Simulation summary

With PET-OMat-S (machine-learned potential), we obtain for ReMo3S5Se3 (Pm) (remark: doubtful: it includes the strain energy of another functional's geometry) a mixing enthalpy with respect to Pm Mo4S5Se3 and Pm Re4S5Se3 of 4.076 meV atom⁻¹.